Simulation summary

γ-CuI [F-43m, no. 216], temperature: 250 / r²SCAN+rVV10 / lattice thermal conductivity in its best direction at 250 K by the Boltzmann equation in r2SCAN: 7.14 W/(m K) / lattice thermal conductivity in its worst direction at 250 K by the Boltzmann equation in r2SCAN: 7.14 W/(m K) / ratio of the best direction's lattice thermal conductivity to the worst's at 250 K by the Boltzmann equation in r2SCAN: 1.00 / mean lattice thermal conductivity with one isotope of each element at 250 K by the Boltzmann equation in r2SCAN: 7.16 W/(m K) / mean width of the phonons, as a share of their frequency, at 250 K by the Boltzmann equation in r2SCAN: 3.2 % / free path beyond which half of the heat is carried at 250 K by the Boltzmann equation in r2SCAN: 141.1 nm